Calculated properties

At the r²SCAN+rVV10 level, a wurtzite-phase AlN(0001) layer between two niobium (110) contacts held at the same potential (8 cation layers thick, bcc Nb strained to match the film, abrupt interfaces, single domain) (remark: the same calculation in HSE06 missed its lab check) shows an electron barrier (interface that the polarization points away from) of 2.18 eV, an electron barrier (interface that the polarization points toward) of 2.74 eV, a hole barrier (interface that the polarization points away from) of 2.76 eV and a hole barrier (interface that the polarization points toward) of 2.20 eV.
At the transition-state theory on r²SCAN+rVV10 level, MoCl5 adsorbed on a full inhibitor layer of butyl(dimethylamino)dimethylsilane (bound by SiMe2(nBu)(NMe2) → SiC8H20N* + ½ H2; 2.0 per nm²), less one molecule per cell, on clean Mo(110) surface (surface cell area 1.54 nm²) (remark: not checked against measurements; with estimated vibrations) shows a Arrhenius activation energy of molecular desorption (400 °C) of 6.63 eV, a log10 of the prefactor of molecular desorption in s⁻¹ (400 °C) of 18.1, a log10 of the rate constant of molecular desorption in s⁻¹ (250 °C) of -45.9, a log10 of the rate constant of molecular desorption in s⁻¹ (400 °C) of -31.6 and a log10 of the rate constant of molecular desorption in s⁻¹ (550 °C) of -22.6.
At the DFT (r2SCAN) level, an O atom (bonded to 1 Ga and 3 Zn at 1.90 to 2.02 Å) in amorphous In-Ga-Zn oxide (In:Ga:Zn = 1:3:2) (defect-free, quenched sample 3) (remark: such values missed their lab check; a learned potential made the glass) shows a quadrupole coupling C_Q of ¹⁷O of 3.00 MHz and a field-gradient asymmetry η of 0.89.
According to HSE06 on r²SCAN geometries, a Ga atom (neighbours O at 1.82, 1.84, 1.86 and 1.86 Å; nearest metal In at 2.95 Å; 3.3 Å from the defect) at an O vacancy holding one H (charge 0; as H on metal; the missing O was bonded to 2 In and 1 Ga; nearest metals Ga at 1.6 Å, In at 2.3 Å, In at 3.2 Å, Ga at 3.3 Å and In at 3.6 Å) in amorphous InGaZnO4 of low density (4.75 g/cm³) (remark: not checked against measurements; a learned potential made the glass; this method's Ga and In couplings were 30 to 70% too small in two measured radicals; the isotropic part lacks core polarization; this form is never the stable one in HSE06) has an isotropic ⁶⁹Ga hyperfine coupling of 76.4 MHz, a principal ⁶⁹Ga hyperfine value (smallest in size) of 71.2 MHz, a principal ⁶⁹Ga hyperfine value (middle in size) of 71.5 MHz and a principal ⁶⁹Ga hyperfine value (largest in size) of 86.4 MHz.
According to rev-vdW-DF2, *Co(CH₂CHCH) → *Co + *CH₂CHCH on Co(0001) (remark: the saddle has no imaginary mode on a rigid slab) has a Co-C distance in the transition state (breaking bond) of 2.44 Å, a net Bader charge on the adsorbate in the transition state of -0.58 e and a zero-point correction to the forward barrier of 0.00 eV.
According to RPBE//rev-vdW-DF2, splitting of chemisorbed Al(C₂H₅)₂F into adsorbed Al(C₂H₅)₂ and a fluorine adatom on Al-terminated Al₃Ti(110) has an activation barrier from the adsorbed reactant of 0.45 eV and an energy of the transition state relative to the gas-phase reactant of 0.03 eV.
According to PBE0-D3(BJ)//ωB97X-D3(BJ), the dissociation of gaseous Si(SiH₃)₃ into Si(SiH₃)₂ and SiH₃ (remark: not checked against measurements) has a bond dissociation energy at 0 K of 2.81 eV.
At the CCSD(T)//ωB97X-D3(BJ) level, the gas-phase dissociative electron attachment e⁻ + c-C4H7F → C4H6F (SMILES F[C]1CCC1) + H⁻ (parent molecule: fluorocyclobutane) (remark: not checked against measurements) shows a thermochemical threshold energy at 0 K of 3.52 eV.
According to rev-vdW-DF2//r²SCAN+rVV10, the reaction Si2H5* → SiH* + SiH4(g) (elimination from an adsorbed fragment; the group's SiH3 leaves with one of its own H atoms) at two bonded surface atoms (Ge-Si2H5 and Ge-H) on Ge(110) surface with all other surface sites capped by H (1.36 nm² supercell) (remark: not checked against measurements) has a reaction energy (to the separated products) of 1.65 eV, a reaction energy (to the adsorbed products, before desorption) of 1.46 eV and a desorption energy of the gaseous product of 0.19 eV.
At the r²SCAN on r²SCAN+rVV10 geometries level, a free-standing (001) film of 6 cation layers cut from polar orthorhombic (Pca21) HfO2 (polar axis c, 1×2 cell, with 2 × (OH⁻ added on the positive face and H⁺ added on the negative face), doped with 1 Mg for Hf and 1 O vacancy per 52 Å² cell, dopants in the outermost cation layer at the polarization's negative face) (remark: not checked against measurements) shows a solution energy (taking up rock-salt MgO and giving off monoclinic HfO2) of -0.196 eV per Mg.
At the PBE0-D3(BJ) level, the gas-phase reaction Al(MeCp)Cl2 → AlHCl2 + cyclo[C(CH2)CHCHCHCH] (remark: the same calculation in ωB97M-V missed its lab check on main-group barriers; the saddle lies below the separated products; a bond opens before this saddle, over an unknown barrier) shows an activation enthalpy at 298 K (one step) of 210.0 kJ/mol and an activation entropy at 298 K and 1 bar (one step) of -3 J/(mol K).
According to binary-encounter-Bethe (BEB) theory on Hartree-Fock orbitals with an ωB97M-V threshold, gaseous Hf(OH)3 (name: trihydroxohafnium) (remark: not checked against measurements; Hartree-Fock's electronic state may differ from DFT's) has an electron-impact ionization rate coefficient (Maxwellian electrons, kT = 2 eV) of 8e-16 m³/s, an electron-impact ionization rate coefficient (Maxwellian electrons, kT = 3 eV) of 3.7e-15 m³/s, an electron-impact ionization rate coefficient (Maxwellian electrons, kT = 5 eV) of 1.6e-14 m³/s and an electron-impact ionization rate coefficient (Maxwellian electrons, kT = 10 eV) of 7e-14 m³/s.